DFT results

With RPBE//rev-vdW-DF2, we obtain for HI adsorbed on the Al/Ir-terminated IrAl(110) surface (remark: the same calculation in rev-vdW-DF2 missed its lab check) a binding energy to the surface (negative if bound) of -0.10 eV.